DFT results

| Formula | Space group | System | Theory | Result |
|---|---|---|---|---|
| zinc beryllium selenide ZnBeSe2 | Pna2_1 | (100) surface, outermost layer ZnBeSe2, subsurface ZnBeSe2, from the bulk band edges | DFT (r2SCAN) | EA 2.88 eV |
| barium zirconium tin oxide Ba3ZrSn2O9 | P-3m1 | (10-10) surface, outermost layer a half layer of O, subsurface BaSnO, 2 O and BaZrO | DFT (r2SCAN) | out-of-plane displacement of outer oxygen atoms (positive away from the slab centre) 0.44 angstrom |